First-principles data

Crystal & Case & Method & Remark & Result \\
\hline
Ti–O bond cleavage in Ti(OH)$_{3}$-OTi(OH)$_{3}$ (a cluster model of TiO$_{2}$) by F⁻ in aqueous solution & +1 explicit H₂O, etchant 1 mol/L, metal coordinates the incoming group first & r2SCAN-D4/SMD//B3LYP-D4 & this method missed its lab check; includes the metal's uptake of water; the metal may hold too few waters; with so few waters the separated reactants lie too high, so the etchant seems too reactive; forms with a further bridge, which can be much lower, were left out & ΔG$_{RC}$ relative to isolated reactants (T = 25 °C) -45.2 kJ/mol; first transition-state free energy referenced to the reactants at infinite separation (titanium–fluorine bond formation, 25 °C) -26.2 kJ/mol; G$_{rel}$ of the intermediate after coordination of a new non-water ligand to the metal and before bond cleavage (25 °C, reference: separated reactants) -59.3 kJ/mol; Gibbs free energy change ΔG on going from the separated reactants to the second TS (Ti–O scission) at 25 °C -17.4 kJ/mol; free energy of the product complex with respect to the isolated reactants at 25 °C -29.1 kJ/mol \\
Si–Si oxidation by HO$_{2}$⁻(aq) in silicon modeled as the SiF$_{3}$-SiH$_{2}$OH cluster & stepwise oxidative pathway, 1 M etchant, 3 added explicit waters & r2SCAN-D4/SMD//B3LYP-D4 & this method missed its lab check & ΔG$_{RC}$ relative to isolated reactants (T = 25 °C) -27.6 kJ/mol; ΔG(separated reactants → TS1) for Si-O formation with 3 H transfers at 25 °C -24.3 kJ/mol; G$_{rel}$ of the intermediate (adduct, 25 °C, separated reactants as reference) -65.0 kJ/mol; G$_{rel}$ of TS2 (Si–O formation, Si–Si and O–O scission, 3 × H transfer, 25 °C, zero at isolated reactants) -71.8 kJ/mol; free energy of the product complex with respect to the isolated reactants at 25 °C -640.5 kJ/mol \\
reaction in which aqueous H$_{2}$O$_{2}$ retains its O–O bond while splitting the Hf–N bond of a HfF$_{3}$-NHHf(OH)$_{3}$ cluster mimicking an oxidized hafnium nitride surface & 1 M etchant, 3 more waters treated explicitly, bond from the metal to the incoming group forms first & ωB97M-V/SMD//B3LYP-D4 & this method missed its lab check; includes the metal's uptake of water; the metal may hold too few waters; forms with a further bridge, which can be much lower, were left out & ΔG$_{RC}$ relative to isolated reactants (T = 25 °C) -180.7 kJ/mol; first transition-state free energy referenced to the reactants at infinite separation (hafnium–oxygen bond formation, 25 °C) -159.9 kJ/mol; ΔG(INT1) at 25 °C relative to separated reactants (scissile bond intact, incoming non-water ligand coordinated to the metal) -193.0 kJ/mol; Gibbs free energy change from the isolated reactants to the second transition state (hydrogen transfer) at 25 °C -191.1 kJ/mol; ΔG(IM2) relative to isolated reactants (bond unbroken, new metal-bound group other than H₂O, T = 25 °C) -214.0 kJ/mol; Gibbs free energy of TS3 (Hf-N bond cleavage) relative to the separated reactants at 25 °C -141.0 kJ/mol \\
breaking of the Si-O bond in a cluster model of SiO$_{2}$, Si(OH)$_{2}$F-OSiH$_{3}$, on reaction with OH⁻ in the aqueous phase & 6 additional explicit H₂O, etchant at 1 mol L⁻¹, associative reaction path & ωB97M-V/SMD//B3LYP-D4 & this method missed its lab check & ΔG$_{RC}$ relative to isolated reactants (T = 25 °C) -33.6 kJ/mol; first transition-state free energy referenced to the reactants at infinite separation (silicon–oxygen bond formation, 25 °C) 12.2 kJ/mol; relative Gibbs energy of intermediate 1 (adduct, 25 °C, separated reactants = 0) 11.3 kJ/mol; second-intermediate free energy referenced to the free reactants (adduct, 25 °C) 25.2 kJ/mol; Int3 adduct free energy vs. free reactants (25 °C) -33.4 kJ/mol; G$_{rel}$ of the 4th TS (Si–O bond-breaking step, 25 °C, separated reactants as reference) 5.9 kJ/mol \\
neutral hydrolysis of the Hf–N bond of Hf(OH)$_{3}$-NH$_{2}$ (a model cluster for the oxidized hafnium nitride surface) in water & hydrolysis pathway, in pure water, 3 extra water molecules treated explicitly & ωB97M-V/C-PCM//B3LYP-D4 & this method missed its lab check; includes the metal's uptake of water; the metal may hold too few waters & ΔG$_{RC}$ relative to isolated reactants (T = 25 °C) -139.5 kJ/mol; Gibbs free energy of activation for Hf–N bond cleavage at 25 °C relative to the separated reactants -89.5 kJ/mol; free energy of the product complex with respect to the isolated reactants at 25 °C -121.0 kJ/mol \\
Si-Si bond cleavage by aqueous HF in the Si(OH)$_{3}$-Si(SiH$_{3}$)$_{2}$GeH$_{3}$ cluster model of SiGe & 3 additional explicit H₂O, etchant at 1 mol L⁻¹, associative reaction path & ωB97M-V/SMD//B3LYP-D4 & this method missed its lab check & ΔG$_{RC}$ relative to isolated reactants (T = 25 °C) 19.5 kJ/mol; first transition-state free energy referenced to the reactants at infinite separation (silicon–fluorine bond formation, 25 °C) 47.5 kJ/mol; relative Gibbs energy of intermediate 1 (adduct, 25 °C, separated reactants = 0) 37.0 kJ/mol; Gibbs free energy ΔG at 25 °C of the second transition state, in which the Si–Si bond breaks, referenced to infinitely separated reactants 49.8 kJ/mol; second-intermediate free energy referenced to the free reactants (bond broken, entering group bonded to the centre, 25 °C) 31.3 kJ/mol; free energy of the product complex with respect to the isolated reactants at 25 °C -102.1 kJ/mol \\
aqueous cleavage of the Si-O bond of SiF3-OAl(OH)3⁻ (a cluster model of a silicate of Al) by acid hydrolysis with H3O⁺ & 3 additional explicit H₂O, etchant at 1 mol L⁻¹, associative reaction path & ωB97M-V/SMD//B3LYP-D4 & this method missed its lab check; includes the metal's uptake of water; the metal may hold too few waters; forms with a further bridge, which can be much lower, were left out & ΔG$_{RC}$ relative to isolated reactants (T = 25 °C) -14.7 kJ/mol; Gibbs free energy difference ΔG at 25 °C of transition state 1 (Si-O formation accompanied by H transfer) with respect to the sum of the isolated reactants 19.9 kJ/mol; relative Gibbs energy of intermediate 1 (adduct, 25 °C, separated reactants = 0) -8.9 kJ/mol; Gibbs free energy change from the isolated reactants to the second transition state (hydrogen transfer) at 25 °C 17.3 kJ/mol; second-intermediate free energy referenced to the free reactants (adduct, 25 °C) 2.4 kJ/mol; Gibbs free energy of TS3 (Si-O bond cleavage) relative to the separated reactants at 25 °C 28.6 kJ/mol \\
the aqueous cleavage of the B-O bond of B(OH)F-OSi(OH)3 (a cluster model of borosilicate glass) by HO2⁻ (keeping its O-O bond) & 3 further explicit waters, etchant at 1 mol/L, associative path & ωB97M-V/C-PCM//B3LYP-D4 & this method missed its lab check & ΔG$_{RC}$ relative to isolated reactants (T = 25 °C) -31.3 kJ/mol; Gibbs free energy difference ΔG at 25 °C of transition state 1 (B-O formation accompanied by H transfer) with respect to the sum of the isolated reactants -17.8 kJ/mol; G$_{rel}$ of the intermediate (adduct, 25 °C, separated reactants as reference) -80.2 kJ/mol; Gibbs free energy change ΔG on going from the separated reactants to the second TS (B–O scission) at 25 °C 4.7 kJ/mol; free energy of the product complex with respect to the isolated reactants at 25 °C -59.7 kJ/mol \\
oxidation by H$_{2}$O$_{2}$(aq) combined with F⁻ of the silicon-germanium bond in the Si(OH)$_{3}$-GeH$_{3}$ cluster used to model SiGe & +3 explicit H2O, [preassociated etchant] = 1 M, stepwise oxidation & r2SCAN-D4/SMD//B3LYP-D4 & this method missed its lab check & ΔG$_{RC}$ relative to isolated reactants (T = 25 °C) -3.7 kJ/mol; first transition-state free energy referenced to the reactants at infinite separation (silicon–fluorine bond formation, 25 °C) 29.4 kJ/mol; relative Gibbs energy of intermediate 1 (adduct, 25 °C, separated reactants = 0) 17.2 kJ/mol; Gibbs free energy change ΔG on going from the separated reactants to the second TS (Si–Ge scission) at 25 °C 26.4 kJ/mol; second-intermediate free energy referenced to the free reactants (bond broken, entering group bonded to the centre, 25 °C) -9.1 kJ/mol; Gibbs energy of the third transition state relative to the separated reactants (Ge-O forms, O-O breaks and H transfer, 25 °C) 12.3 kJ/mol \\
aqueous cleavage of the Si-C bond of Si(OH)F2-CH2SiH3 (a cluster model of SiC or SiCO) by OH⁻ with N(CH3)4⁺ & 3 additional explicit water molecules, 1 M preassociated etchant, associative pathway & ωB97M-V/C-PCM//B3LYP-D4 & this method missed its lab check & ΔG$_{RC}$ relative to isolated reactants (T = 25 °C) -37.6 kJ/mol; ΔG(separated reactants → TS1) for Si-O formation with 2 H transfers at 25 °C 12.7 kJ/mol; G$_{rel}$ of the intermediate (adduct, 25 °C, separated reactants as reference) -52.4 kJ/mol; ΔG$_{TS2}$ relative to the free reactants (Si-C breaking with H transfer, T = 25 °C) 77.2 kJ/mol; free energy of the product complex with respect to the isolated reactants at 25 °C -141.7 kJ/mol \\
silicon nitride wet-etch step in which H2O cleaves the Si-N bond of the model cluster SiF$_{3}$-NHSiH$_{3}$ in aqueous solution & 6 additional explicit water molecules, pure water, associative mechanism & PBE0-D3(BJ)/SMD//B3LYP-D4 & this method missed its lab check & ΔG$_{RC}$ relative to isolated reactants (T = 25 °C) 22.7 kJ/mol; relative Gibbs energy of intermediate 1 (adduct, 25 °C, separated reactants = 0) -1.0 kJ/mol; Gibbs free energy change from the isolated reactants to the second transition state (hydrogen transfer) at 25 °C 0.7 kJ/mol; second-intermediate free energy referenced to the free reactants (adduct, 25 °C) -15.9 kJ/mol; free energy of the product complex with respect to the isolated reactants at 25 °C -43.6 kJ/mol \\
H$_{3}$PO$_{4}$-aided attack of water that breaks the Ge–Ge bond of the Ge cluster model GeH(GeH$_{3}$)(OH)-GeH$_{3}$ in the aqueous phase & adduct-free direct pathway, 1 M etchant, 3 added explicit waters & LC-ωPBE-D3(BJ)/SMD//B3LYP-D4 & this method missed its lab check & ΔG$_{RC}$ relative to isolated reactants (T = 25 °C) 20.5 kJ/mol; G(TS1) − G(separated reactants) for Ge–O formation, Ge–Ge cleavage and H transfer at 25 °C 160.7 kJ/mol; free energy at 25 °C of the bond-cleaved intermediate with a new group on the centre, relative to the isolated reactants 153.2 kJ/mol; free energy of the product complex with respect to the isolated reactants at 25 °C 13.3 kJ/mol \\
Ge-Ge bond oxidation by aqueous H$_{2}$SO$_{5}$ in wet etching of germanium (modeled as a GeH(GeH$_{3}$)(OH)-GeH$_{3}$ cluster) & +3 explicit H2O, [preassociated etchant] = 1 M, stepwise oxidation & PBE0-D3(BJ)/SMD//B3LYP-D4 & this method missed its lab check & ΔG$_{RC}$ relative to isolated reactants (T = 25 °C) 4.8 kJ/mol; relative Gibbs energy of intermediate 1 (adduct, 25 °C, separated reactants = 0) 17.9 kJ/mol; second-intermediate free energy referenced to the free reactants (adduct, 25 °C) 20.6 kJ/mol; Gibbs energy of the third transition state relative to the separated reactants (2 Ge-O bonds form, Ge-Ge breaks and O-O breaks, 25 °C) 88.9 kJ/mol; free energy of the product complex with respect to the isolated reactants at 25 °C -366.8 kJ/mol \\
wet chemical oxidation of the Zn-Te bond in ZnTe (cluster model Zn(OH)(H$_{2}$O)$_{2}$-TeH) by aqueous H$_{2}$O$_{2}$ & stepwise oxidative pathway, 1 M etchant, 3 added explicit waters & ωB97M-V/SMD//B3LYP-D4 & this method missed its lab check; includes the metal's uptake of water; the metal may hold too few waters & ΔG$_{RC}$ relative to isolated reactants (T = 25 °C) -2.6 kJ/mol; Gibbs free energy difference ΔG at 25 °C of transition state 1 (Zn-O formation accompanied by H transfer) with respect to the sum of the isolated reactants 32.6 kJ/mol; G$_{rel}$ of the intermediate after coordination of a new non-water ligand to the metal and before bond cleavage (25 °C, reference: separated reactants) 0.8 kJ/mol; free energy of the product complex with respect to the isolated reactants at 25 °C -194.3 kJ/mol \\
the aqueous cleavage of the Si-O bond of Si(C(CH3)3)(CH3)2-OSiH3 (a cluster model of a silylated oxide or low-k film) by HF & 3 further explicit waters, etchant at 1 mol/L, direct path with no adduct & r2SCAN-D4/SMD//B3LYP-D4 & this method missed its lab check & ΔG$_{RC}$ relative to isolated reactants (T = 25 °C) 22.7 kJ/mol; Gibbs free energy of the transition state (Si–F formation, Si–O cleavage, 4 H transfers) relative to the separated reactants at 25 °C 112.4 kJ/mol; free energy of the product complex with respect to the isolated reactants at 25 °C 11.0 kJ/mol \\
SiH$_{3}$-SiH$_{3}$/HF$_{2}$⁻ etch reaction (silicon cluster model, Si-Si bond breaking, aqueous) & no extra explicit H2O, [etchant] = 1 M, associative mechanism & r2SCAN-D4/SMD//B3LYP-D4 & this method missed its lab check; with so few waters the separated reactants lie too high, so the etchant seems too reactive & ΔG$_{RC}$ relative to isolated reactants (T = 25 °C) 22.7 kJ/mol; first transition-state free energy referenced to the reactants at infinite separation (silicon–fluorine bond formation, 25 °C) 69.3 kJ/mol; G$_{rel}$ of the intermediate (adduct, 25 °C, separated reactants as reference) 43.6 kJ/mol; ΔG(separated reactants → TS2) at 25 °C (H transfer with Si–Si bond breaking) 72.3 kJ/mol; free energy of the product complex with respect to the isolated reactants at 25 °C -80.0 kJ/mol \\
the aqueous cleavage of the Si-N bond of Si(NHSiH3)(OH)2-NHSiH3 (a cluster model of silicon nitride) by HO2⁻ (keeping its O-O bond) & 3 further explicit waters, etchant at 1 mol/L, associative path & ωB97M-V/SMD//B3LYP-D4 & this method missed its lab check & ΔG$_{RC}$ relative to isolated reactants (T = 25 °C) -7.4 kJ/mol; first transition-state free energy referenced to the reactants at infinite separation (silicon–oxygen bond formation, 25 °C) 29.3 kJ/mol; relative Gibbs energy of intermediate 1 (adduct, 25 °C, separated reactants = 0) 11.6 kJ/mol; Gibbs free energy change from the isolated reactants to the second transition state (hydrogen transfer) at 25 °C 53.1 kJ/mol; second-intermediate free energy referenced to the free reactants (adduct, 25 °C) 25.1 kJ/mol; Gibbs free energy of TS3 (Si-N bond cleavage) relative to the separated reactants at 25 °C 26.8 kJ/mol \\
wet-etch step in which aqueous H$_{2}$O$_{2}$ breaks the Zr-O bond of the ZrO$_{2}$ cluster model ZrF$_{3}$-OZr(OH)$_{3}$ while keeping its own O-O bond & 1 M etchant, 3 more waters treated explicitly, bond from the metal to the incoming group forms first & ωB97M-V/C-PCM//B3LYP-D4 & this method missed its lab check; includes the metal's uptake of water; the metal may hold too few waters; forms with a further bridge, which can be much lower, were left out & ΔG$_{RC}$ relative to isolated reactants (T = 25 °C) -123.1 kJ/mol; first transition-state free energy referenced to the reactants at infinite separation (zirconium–oxygen bond formation, 25 °C) -91.9 kJ/mol; ΔG(INT1) at 25 °C relative to separated reactants (scissile bond intact, incoming non-water ligand coordinated to the metal) -144.1 kJ/mol; Gibbs free energy change from the isolated reactants to the second transition state (hydrogen transfer) at 25 °C -143.7 kJ/mol; ΔG(IM2) relative to isolated reactants (bond unbroken, new metal-bound group other than H₂O, T = 25 °C) -170.6 kJ/mol \\
breaking of the Ti-O bond in a cluster model of TiO$_{2}$, Ti(OH)$_{3}$-OTi(OH)$_{3}$, on reaction with OH⁻ in the aqueous phase & hydrolysis in 1 M etchant with 6 extra explicit solvent waters & r2SCAN-D4/SMD//B3LYP-D4 & this method missed its lab check; includes the metal's uptake of water; the metal may hold too few waters; forms with a further bridge, which can be much lower, were left out & ΔG$_{RC}$ relative to isolated reactants (T = 25 °C) -50.5 kJ/mol; Gibbs free energy of activation for Ti–O bond cleavage at 25 °C relative to the separated reactants -12.1 kJ/mol; free energy of the product complex with respect to the isolated reactants at 25 °C -25.4 kJ/mol \\
Si–Si cleavage step in silicon wet etching by aqueous OH⁻ with N(CH$_{3}$)$_{4}$⁺ (cluster model Si(SiH$_{3}$)$_{2}$F-SiH$_{3}$) & 3 additional explicit water molecules, 1 M preassociated etchant, associative pathway & ωB97M-V/SMD//B3LYP-D4 & this method missed its lab check & ΔG$_{RC}$ relative to isolated reactants (T = 25 °C) 14.6 kJ/mol; G$_{rel}$ of the intermediate (adduct, 25 °C, separated reactants as reference) -15.0 kJ/mol; ΔG(separated reactants → TS2) at 25 °C (H transfer with Si–Si bond breaking) 10.7 kJ/mol; free energy of the product complex with respect to the isolated reactants at 25 °C -108.2 kJ/mol \\
breaking of the Al-As bond in a cluster model of AlAs, Al(OH)$_{2}$(H$_{2}$O)-AsH$_{2}$, on reaction with HBr in the aqueous phase & 3 more waters included explicitly, 1 mol dm⁻³ etchant with its components already associated, proceeds directly with no adduct & r2SCAN-D4/SMD//B3LYP-D4 & this method missed its lab check; includes the metal's uptake of water; the metal may hold too few waters & ΔG$_{RC}$ relative to isolated reactants (T = 25 °C) -25.4 kJ/mol; Gibbs energy at 25 °C of the hydrogen-transfer transition state TS1 with respect to the infinitely separated reactants 10.2 kJ/mol; Gibbs free energy of the intermediate (bond intact, no new ligand other than water on the metal) relative to the separated reactants at 25 °C -68.0 kJ/mol; free energy of the second transition state with respect to the isolated reactants, Al–Br bond making and Al–As bond breaking, 25 °C -27.9 kJ/mol; free energy of the product complex with respect to the isolated reactants at 25 °C -79.5 kJ/mol \\
Si–O scission (cluster: Si(CH$_{3}$)$_{2}$(OH)-OSi(OH)$_{3}$, model for: low-k SiCOH, etchant: aq. HF with H$_{3}$O⁺) & 3 more waters included explicitly, 1 mol dm⁻³ etchant with its components already associated, proceeds directly with no adduct & ωB97M-V/C-PCM//B3LYP-D4 & this method missed its lab check & ΔG$_{RC}$ relative to isolated reactants (T = 25 °C) 11.5 kJ/mol \\
Si-N cleavage reaction in silicon nitride wet etching by aqueous H$_{2}$F$_{3}$⁻ (model cluster Si(NH$_{2}$)(OH)$_{2}$-NH$_{2}$) & 3 additional explicit H₂O, etchant at 1 mol L⁻¹, associative reaction path & PBE0-D3(BJ)/SMD//B3LYP-D4 & this method missed its lab check & ΔG$_{RC}$ relative to isolated reactants (T = 25 °C) -19.1 kJ/mol; Gibbs free energy difference ΔG at 25 °C of transition state 1 (Si-F formation accompanied by H transfer) with respect to the sum of the isolated reactants 18.8 kJ/mol; relative Gibbs energy of intermediate 1 (adduct, 25 °C, separated reactants = 0) -34.3 kJ/mol; second-intermediate free energy referenced to the free reactants (adduct, 25 °C) -37.9 kJ/mol; Gibbs free energy ΔG at 25 °C of the second transition state, in which the Si–N bond breaks and H is transferred, referenced to infinitely separated reactants -21.6 kJ/mol; free energy of the product complex with respect to the isolated reactants at 25 °C -69.9 kJ/mol \\
Si–Ge bond scission in aqueous SiH$_{2}$(OH)-GeH$_{3}$, a molecular model of SiGe, by H2O with the aid of H$_{3}$PO$_{4}$ & adduct-free direct pathway, 1 M etchant, 3 added explicit waters & PBE0-D3(BJ)/SMD//B3LYP-D4 & this method missed its lab check & ΔG$_{RC}$ relative to isolated reactants (T = 25 °C) 13.6 kJ/mol; Gibbs energy of the first transition state relative to the separated reactants (Si-O forms, Si-Ge breaks and 2 H transfers, 25 °C) 97.0 kJ/mol; free energy at 25 °C of the bond-cleaved intermediate with a new group on the centre, relative to the isolated reactants 69.4 kJ/mol; free energy of the product complex with respect to the isolated reactants at 25 °C -53.6 kJ/mol \\